First-principles data

With r2SCAN+rVV10, we obtain for trigonal Ca4Ta2O9 (P-3c1) a lattice thermal conductivity along the most conductive direction at 300 K (BTE, r2SCAN) of 5.60 W/mK. With DFT (r2SCAN), we obtain for scheelite-type calcium molybdenum oxide a lattice thermal conductivity along the most conductive direction at 300 K (BTE, r2SCAN) of 3.60 W/mK. Calculations on orthorhombic ZnBe2Te3 (Imm2) (temperature: 300) with DFT (r2SCAN) yield a lattice thermal conductivity along the most conductive direction at 300 K (BTE, r2SCAN) of 23.85 W/mK, a Tr(κL)/3 of the isotopically pure material at 300 K (BTE, r2SCAN functional) of 22.42 W/mK, a four-phonon scattering fraction for heat-carrying modes at 300 K from the Boltzmann transport equation with r2SCAN of 8.0 %, a cutoff MFP giving half of the total lattice thermal conductivity at 300 K by the BTE with the r2SCAN meta-GGA of 146.4 nm, a κ_lat along the a axis at 300 K from the phonon Boltzmann equation in r2SCAN of 23.85 W/mK and a phonon thermal conductivity along b at 300 K from r²SCAN Boltzmann transport calculations of 18.08 W/mK. With DFT (r2SCAN), we obtain for wurtzite-stannite Cu2CdSiSe4 a lattice thermal conductivity along the most conductive direction at 300 K (BTE, r2SCAN) of 3.12 W/mK. Calculations on Sr3Ga2O6 (I4/mmm) with DFT (r2SCAN) yield a lattice thermal conductivity along the most conductive direction at 300 K (BTE, r2SCAN) of 6.21 W/mK. With DFT (r2SCAN), we obtain for monoclinic Sm2(CN2)3 (C2/m) a lattice thermal conductivity along the most conductive direction at 300 K (BTE, r2SCAN) of 11.24 W/mK. With DFT (r2SCAN), we obtain for rhombohedral Ca3SnSe4 (R-3m) (temperature: 300) a lattice thermal conductivity along the most conductive direction at 300 K (BTE, r2SCAN) of 1.71 W/mK, a Tr(κL)/3 of the isotopically pure material at 300 K (BTE, r2SCAN functional) of 1.61 W/mK, a four-phonon scattering fraction for heat-carrying modes at 300 K from the Boltzmann transport equation with r2SCAN of 20.5 %, a cutoff MFP giving half of the total lattice thermal conductivity at 300 K by the BTE with the r2SCAN meta-GGA of 4.8 nm, a κ_lat along the a axis at 300 K from the phonon Boltzmann equation in r2SCAN of 1.71 W/mK and a phonon thermal conductivity along b at 300 K from r²SCAN Boltzmann transport calculations of 1.71 W/mK. With DFT (r2SCAN), we obtain for orthorhombic CsLuCdTe3 (Cmcm) a lattice thermal conductivity along the most conductive direction at 300 K (BTE, r2SCAN) of 1.32 W/mK and a lattice thermal conductivity enhancement on isotopic purification at 300 K (r2SCAN) of 0.57 %. Calculations on dolomite-type barium titanium borate with DFT (r2SCAN) yield a lattice thermal conductivity along the most conductive direction at 300 K (BTE, r2SCAN) of 3.62 W/mK. Calculations on tetragonal CdBe4Te5 (I-4m2) with DFT (r2SCAN) yield a lattice thermal conductivity along the most conductive direction at 300 K (BTE, r2SCAN) of 13.77 W/mK. Calculations on triclinic ZnAuGaS3 (P1) with r2SCAN+rVV10 yield a lattice thermal conductivity along the most conductive direction at 300 K (BTE, r2SCAN) of 1.52 W/mK. With DFT (r2SCAN), we obtain for rhombohedral ZnGaPS (R3m) a lattice thermal conductivity along the most conductive direction at 300 K (BTE, r2SCAN) of 33.10 W/mK.